Computed values

At the r2SCAN meta-GGA level, bertrandite Be4Si2O7(OH)2 shows a formation energy relative to the convex hull of 0.0 meV atom⁻¹, an atomisation energy per atom of 5.89 eV per atom and a volumetric mass density of 2.62 g/cm^3. Measurements on it find a density of 2.6 g/cm³ (bertrandite, 298 K).

At the r2SCAN meta-GGA level, SrBON (space group P21/c) shows a formation energy relative to the convex hull of 0.0 meV atom⁻¹, an atomisation energy per atom of 6.08 eV per atom and a volumetric mass density of 4.17 g/cm^3.

According to r²SCAN+U, Na3Li3Fe2F12 (space group Ia-3d) has a formation energy relative to the convex hull of 0.0 meV atom⁻¹ and a volumetric mass density of 3.06 g/cm^3. Measurements on it find a density of 2.995 g/cm³ (garnet, powder, experimental density, not X-ray).

According to r²SCAN+rVV10, MgGa2SnAs4 (space group I-42m, no. 121) has a formation energy relative to the convex hull of 24 meV atom⁻¹, an atomisation energy per atom of 3.35 eV per atom, a volumetric mass density of 4.87 g/cm^3 and a ΔHf (incl. SOC) of -0.396 eV per atom.